{"compound": "monoclinic Na3InO3", "space_group": "No. 14", "method": "r2SCAN, Reuss's bound at 300 K", "r2SCAN Reuss-averaged bulk modulus at room temperature [GPa]": 49.1}
{"compound": "InNbO4", "space_group": "P2/c", "measured": "bulk modulus 179 GPa (wolframite)", "method": "r2SCAN, Reuss's bound at 300 K", "r2SCAN Reuss-averaged bulk modulus at room temperature [GPa]": 177.4}
{"compound": "Nb2GaC MAX phase", "space_group": "No. 194", "method": "r2SCAN, Reuss's bound at 300 K", "r2SCAN Reuss-averaged bulk modulus at room temperature [GPa]": 180.5}
{"compound": "monoclinic YIn3S6", "space_group": "No. 11", "method": "r2SCAN+rVV10, Reuss's bound at 300 K", "r2SCAN Reuss-averaged bulk modulus at room temperature [GPa]": 69.8}
{"compound": "Sc4AlN3", "space_group": "P63/mmc", "method": "r2SCAN, Reuss's bound at 300 K", "r2SCAN Reuss-averaged bulk modulus at room temperature [GPa]": 140.5}
{"compound": "monoclinic YZr3N4", "space_group": "No. 12", "method": "r2SCAN, Reuss's bound at 300 K", "r2SCAN Reuss-averaged bulk modulus at room temperature [GPa]": 228.1}
{"compound": "tetragonal LaFe4Al8", "space_group": "No. 139", "method": "r2SCAN, Reuss's bound at 300 K", "r2SCAN Reuss-averaged bulk modulus at room temperature [GPa]": 101.4}
{"compound": "tetragonal Ag2CdGeTe4", "space_group": "No. 82", "method": "r2SCAN+rVV10, Reuss's bound at 300 K", "r2SCAN Reuss-averaged bulk modulus at room temperature [GPa]": 44.9}
{"compound": "orthorhombic Ru2Rh", "space_group": "No. 63", "method": "r2SCAN, Reuss's bound at 300 K", "r2SCAN Reuss-averaged bulk modulus at room temperature [GPa]": 307.1}